Calculated properties

Within HSE06+D3(BJ), Cl substituting for S (site 2 of 2) in Hf5S4Se6 (P-1) (1 in 8) (remark: doubtful: it includes the strain energy of another functional's geometry) is found to have a substitution energy of 0.3 eV.

Te substituting for As in Fr3Cu3As2 (R-3m) (1 in 8) was studied in PET-MAD-S 1.6 (machine-learned potential), where its substitution energy equals -0.2 eV.

Within r²SCAN+SOC, Ti at the Mo position (next to 4 Mo, 2 Ta and 2 W) in Ta2W3Mo3 (Pmm2, #25) (on 1 of 12 sublattice sites) (remark: doubtful: it includes the strain energy of another functional's geometry) is found to have a substitution energy of -0.1 eV.

Within LAK, Rb substituting for K (next to 6 Br) in K5HBr4 (I4/mmm) (1 in 15) (remark: doubtful: it includes the strain energy of another functional's geometry) is found to have a substitution energy of 0.1 eV.